Task: estimate the PBEsol+DMFT result for CuSeO3 (copper selenite) in P2_1/m, monoclinic (on the lattice of AgSeO3).
Answer: highest long-lived on-site d-electron moment in the paramagnetic (PM) phase 0.953 μB and largest instantaneous d-shell magnetic moment 0.989 μB

Task: estimate the PBEsol result for BaSrO4 in C2/m, monoclinic (at 12 GPa).
Answer: CBM effective mass 0.54 m_e

Q: What does MACE-MPA-0 (machine-learned potential) give for Li2InBiCl6 in R-3?
A: The ΔE_f is -1.4 eV atom⁻¹.

Task: estimate the r2SCAN0 result for In2Al4As5Sb in P3m1 (-0.5% biaxial strain in the (0001) plane).
Answer: computed minimum direct energy gap 2.115 eV

Task: estimate the LDA result for LuNiPb in P6_3mc, hexagonal.
Answer: electronic DOS in a window of about ±0.2 eV centered on the Fermi energy 0.775 states/eV per atom

Task: estimate the r2SCAN result for beta-molybdenum monoboride (-0.5% biaxial strain in the (100) plane).
Answer: computed band gap 0.0 eV
In experiments on unstrained MoB (β, Cmcm), the band gap is 0 eV (metallic, no gap).

Task: estimate the PET-OMAD-S (machine-learned potential) result for W3MoN4 in Cm, monoclinic.
Answer: cell volume per atom 10 Å³/atom

Task: estimate the MACE-MPA-0 (machine-learned potential) result for Cd3ZnO4 in Cmmm, orthorhombic.
Answer: ΔE_f -1.2 eV atom⁻¹

Q: What does HSE06 give for Ta4Ir5Sb5 in I-4, tetragonal?
A: The computed band gap is 1.6 eV.

Task: estimate the PET-OMat-S (machine-learned potential) result for La2S2Te in Immm.
Answer: ΔE_f -2.0 eV atom⁻¹

Task: estimate the MS2 result for NbIrCuAl5 in P3m1, trigonal.
Answer: computed band gap 0.0 eV

Task: estimate the rev-vdW-DF2 result for ZrMo3S8 in Imm2 (-1% biaxial strain in the (010) plane) (remark: doubtful: the average over energy may be far from the value at the Fermi level itself, and can even change the other way).
Answer: electronic DOS in a window of about ±0.4 eV centered on the Fermi energy 0.308 states/eV per atom

Q: What does PBEsol give for CaYZn2Ga2 in P-3m1?
A: The ΔE_f is -0.5 eV atom⁻¹.

Q: What does B3PW91 give for 4H-zinc sulfide (-2% uniaxial strain along [1-100])?
A: The computed band gap is 3.6 eV.
When unstrained ZnS (4H, P63mc) is measured, the band gap is 3.85 eV.

Task: estimate the HSE06+D3 result for SiI3At in Pmn21 (at 2 GPa).
Answer: a 8.236 angstrom, unit-cell parameter b 6.951 angstrom, c-axis lattice parameter 6.668 angstrom, density ρ 5.384 g/cc, average distance from each atom to its closest neighbor 2.440 angstrom and shortest bond length from Si to its first coordination sphere 2.420 angstrom

Q: What does PBEsol give for HfZrTi2O8 in Cm, monoclinic (-2.4% biaxial strain in the (001) plane)?
A: The cell volume per atom is 12 Å³/atom.

Task: estimate the PBEsol result for RuIn3 in P42/mnm.
Answer: Voigt–Reuss–Hill shear modulus 53.79 GPa, VRH-averaged elastic modulus E 136.1 GPa, elastic stiffness coefficient c11 168.2 GPa, elastic stiffness coefficient c12 64.26 GPa and elastic stiffness coefficient c13 72.23 GPa

Q: What does PET-MAD-S 1.6 (machine-learned potential) give for Cs2MgGeS4 in I-42m, tetragonal?
A: The ΔE_f is -1.2 eV atom⁻¹.

Q: What does r2SCAN give for ZrNiGe in P4/nmm (at 5 GPa)?
A: The cell volume per atom is 15 Å³/atom.

Task: estimate the BEEF-vdW result for MoRh4Cu in I422, tetragonal.
Answer: ΔE_f 0.2 eV atom⁻¹

Task: estimate the HSE06 result for LaTlInYSe4 in P2/m, monoclinic (on the lattice of LaTlInBiSe4).
Answer: computed minimum direct energy gap 1.798 eV

Q: What does MACE-MPA-0 (machine-learned potential) give for Ni7Ga in I4/mmm, tetragonal?
A: The elastic stiffness coefficient c44 is 115.3 GPa, the isotropic Poisson ratio (VRH) is 0.314, the polycrystalline longitudinal elastic wave velocity v_l is 5.756 km s⁻¹, the polycrystalline transverse sound velocity is 2.999 km s⁻¹ and the θ_D from elastic constants is 446.7 K.

Q: What does MACE-MPA-0 (machine-learned potential) give for Pd7Al in I4/mmm, tetragonal (+0.8% biaxial strain in the (001) plane)?
A: The energy relative to the unstrained structure is 0.628 meV atom⁻¹ and the direction-averaged in-plane stress σ_ip (positive for tension) is 0.802 GPa.

Q: What does HSE06+D3 give for C4H5N3O2 in P1, triclinic (remark: doubtful)?
A: The CBM effective mass is 2.63 m_e.